DFT results

[HSE06 on r2SCAN geometries] amorphous InGaZnO4 of low density (5.53 g/cm³), Ga atom (bonded to 4 O; 3.76 Å from the defect) at an O vacancy (charge 0; the missing O was bonded to 1 Ga and 2 Zn; nearest metals Ga at 1.4 Å, Zn at 1.8 Å, Ga at 2.9 Å, Zn at 3.1 Å and Ga at 3.8 Å) (remark: such values missed their lab check; a learned potential made the glass): nuclear quadrupole coupling constant C_Q of ⁷¹Ga = -14.6 MHz